Computed values

Task: estimate the PET-OMat-S (machine-learned potential) result for Au<sub>4</sub>Er (#87).
Answer: formation energy -0.6 eV per atom

Task: estimate the DFT (r2SCAN) result for TaNb4C5 (R-3m).
Answer: density of states within about 0.4 eV of the Fermi level 0.344 states/eV per atom

Task: estimate the hybrid DFT (HSE06) result for a vanadium-for-Ge substitution in GeS<sub>2</sub> (#122) (1 in 16).
Answer: substitution energy -1.3 eV

Task: estimate the SevenNet-0 (machine-learned potential) result for In<sub>3</sub>Pd<sub>4</sub>Hf (#139) (remark: doubtful: it relaxed to a cell whose proportions differ from the given one's by over 8%).
Answer: bulk modulus 129 GPa